First-principles data

crystal	space group	system	functional	remark	highest Γ-point phonon frequency [cm-1]
Co2GaGe	Fm-3m	-	rev-vdW-DF2	without LO-TO splitting	210
Rb2KAt3	P-3m1	-	LDA	without LO-TO splitting	123
ordered InP0.2Sb0.8	R3m	-3% biaxial strain in the (0001) plane	MACE-MPA-0 (machine-learned potential)	without LO-TO splitting	284
YInSe2	R3m	-	HSE06	without LO-TO splitting	199
Ba3CaAu	Pm-3m	-	vdW-DF-cx	without LO-TO splitting	143
Ba3Ti2S7	I4/mmm	at 2 GPa	PBEsol	without LO-TO splitting	352
LaHBrI	R3m	-	r²SCAN+D3(BJ)	without LO-TO splitting	939
YPt	Cmcm	-	r²SCAN	without LO-TO splitting	171